When AuAsO3 [C2/m] is calculated with r2SCAN + spin-orbit coupling (remark: The undoped crystal's own electrons and holes change the coefficient by 10 μV/K or more up to 10²⁰ per cm³ at 300 K, up to 10²⁰ at 600 K and up to 10²¹ at 900 K, and the second set's often at heavier doping and lower temperature too. Those values, of which some even have their sign reversed, hang on the overlap, and on giving electrons and holes the same relaxation time. r2SCAN can close a real gap. HSE06 gives these bands a gap of 0.30 eV), the Seebeck coefficient S of the undoped material in its most conductive direction at 300 K is -6 uV/K, the Seebeck coefficient S of the undoped material in its most conductive direction at 600 K is -16 uV/K, the Seebeck coefficient S of the undoped material in its most conductive direction at 900 K is -37 uV/K, the S (undoped, second-best conducting axis, 300 K) is 20 uV/K, the S (undoped, second-best conducting axis, 600 K) is 11 uV/K and the S (undoped, second-best conducting axis, 900 K) is 6 uV/K. When Mg2PdF8 [C2/m] (absolute temperature 300 K) is calculated with r2SCAN, the κ_lat is 6.2 W/mK, the κL (isotopically pure) is 6.2 W/mK, the lattice thermal conductivity including grain-boundary scattering (100 nm grains) is 4.4 W/mK, the thermal diffusivity of the lattice is 2.1 mm²/s, the CV per unit volume is 2.88 MJ/(m³ K) and the heat-capacity-weighted relative anharmonic linewidth (% of phonon frequency) is 2.5. We ran r2SCAN on Y3RuO6 [R-3] (absolute temperature 600 K) and found that its Λ_median of heat-carrying phonons is 28 nm, its median group speed of heat-conducting phonon modes is 3.6 km/s and its κ-weighted median phonon relaxation time is 6.6 ps. When nickel orthoborate kotoite (absolute temperature 600 K) is calculated with r2SCAN+U, the Λ_median of heat-carrying phonons is 19 nm, the median group speed of heat-conducting phonon modes is 3.9 km/s and the κ-weighted median phonon relaxation time is 5.0 ps. When CuMg2GaSe4 [I-42m] is calculated with r2SCAN, the Cu c-axis RMS displacement at 298 K is 0.149 Å, the rms displacement of Cu perpendicular to c at 298 K is 0.138 Å, the Mg c-axis RMS displacement at 298 K is 0.117 Å, the rms displacement of Mg perpendicular to c at 298 K is 0.119 Å, the Ga c-axis RMS displacement at 298 K is 0.103 Å and the rms displacement of Ga perpendicular to c at 298 K is 0.105 Å. We ran r2SCAN+rVV10 on AgBiTe2 [R-3m] and found that its percentage lattice strain Δa/a at 1% volume dilatation is 0.31 and its percent change in lattice parameter c per 1% change in volume is 0.38. When electrons as charge carriers in MgZnTeSe [R3m] is calculated with HSE06 + spin-orbit coupling, the S (900 K, doping 1e+18 cm⁻³) is -418 uV/K, the S (900 K, doping 1e+19 cm⁻³) is -231 uV/K and the S (900 K, doping 1e+20 cm⁻³) is -121 uV/K. When valence-band holes in Ag2MgGeTe4 [I-42m] is calculated with r2SCAN + spin-orbit coupling (remark: The undoped crystal's own electrons and holes change the coefficient by 10 μV/K or more up to 10¹⁸ per cm³ at 300 K, up to 10¹⁹ at 600 K and up to 10²⁰ at 900 K, and the second set's often at heavier doping and lower temperature too. Those values, of which some even have their sign reversed, hang on the gap, and on giving electrons and holes the same relaxation time. r2SCAN usually makes a gap too narrow. HSE06 gives these bands a gap of 0.60 eV), the S (900 K, doping 1e+18 cm⁻³) is -25 uV/K, the S (900 K, doping 1e+19 cm⁻³) is 73 uV/K, the S (900 K, doping 1e+20 cm⁻³) is 234 uV/K and the S (900 K, doping 1e+21 cm⁻³) is 117 uV/K. When Ba3MnN3 [P63/m] is calculated with PBEsol, the electrical resistivity along the a axis at 300 K is 2300 μΩ·cm and the ρc(300 K) is 78 μΩ·cm. We ran r2SCAN on wurtz-kesterite Li2CoSnS4 and found that its RMS atomic displacement (Sn, a axis, 298 K) is 0.102 Å, its rms vibrational amplitude of Sn in the b direction at 298 K is 0.102 Å, its Sn c-axis RMS displacement at 298 K is 0.106 Å, its RMS atomic displacement (S, a axis, 298 K) is 0.112 Å, its rms vibrational amplitude of S in the b direction at 298 K is 0.116 Å and its S c-axis RMS displacement at 298 K is 0.114 Å. When magnesium telluride [R3m] (absolute temperature 300 K) is calculated with r2SCAN+rVV10, the upper cut-off frequency enclosing 50% of the integrated spectral thermal conductivity κ(ω) is 35 cm^-1 and the upper cut-off frequency enclosing 90% of the integrated spectral thermal conductivity κ(ω) is 78 cm^-1. When MnCr2TeO8 [Cmmm] is calculated with r2SCAN+U (remark: without LO-TO splitting), the maximum zone-center phonon frequency (no LO-TO splitting) is 780 cm^-1. When WOF3 [P212121] (absolute temperature 600 K) is calculated with r2SCAN+U, the third- to second-order force ratio F3/F2 in percent at classical thermal displacements is 25, the 100 × τ_4ph⁻¹/τ_total⁻¹ for heat-carrying modes is 22 and the off-diagonal contribution to lattice thermal conductivity in percent is 28. When 3R-MoS2 [R3m] is calculated with r2SCAN+rVV10 and r2SCAN, the vibrational frequency with the highest IR intensity is 384 cm^-1, the integrated intensity of the strongest infrared absorption band is 37.0 km/mol, the sum of IR intensities is 43.9 km/mol and the ωLO,max is 471 cm^-1. When double perovskite Mn2FeSbO6 is calculated with r2SCAN+U, the dω/dP of the highest-frequency phonon is 4.8 cm-1/GPa, the Grüneisen parameter of the highest-frequency mode is 1.27, the γ_min for phonon modes with ω ≥ 50 cm-1 is 0.34 and the B is 186 GPa. When valence-band holes in silver gallium oxide [Pna21] is calculated with HSE06 + spin-orbit coupling (remark: The holes are so heavy that they may hop rather than move in bands, which the calculation assumes), the S (300 K, doping 1e+18 cm⁻³) is 778 uV/K, the S (300 K, doping 1e+19 cm⁻³) is 580 uV/K, the S (300 K, doping 1e+20 cm⁻³) is 382 uV/K and the S (300 K, doping 1e+21 cm⁻³) is 188 uV/K.